{"compound": "hexagonal AgAu2", "space_group": "P63/mmc, No. 194", "system": "keeping the Au2In lattice", "method": "DFT (PBE)", "density of states within about 0.2 eV of the Fermi energy [states/eV per atom]": 0.273}
{"compound": "hexagonal Cu2La", "space_group": "P6/mmm, No. 191", "method": "r2SCAN meta-GGA", "density of states within about 0.2 eV of the Fermi energy [states/eV per atom]": 0.596, "average vF [10⁵ m/s]": 5.616}
{"compound": "HfTi3CN", "space_group": "Amm2", "method": "DFT (PBE)", "density of states within about 0.2 eV of the Fermi energy [states/eV per atom]": 0.577}
{"compound": "orthorhombic CuFeO4", "space_group": "Amm2, No. 38", "method": "rev-vdW-DF2", "density of states within about 0.2 eV of the Fermi energy [states/eV per atom]": 0.746, "spin polarization near EF [%]": -20.60, "maximum local spin moment [μ_B]": 1.472}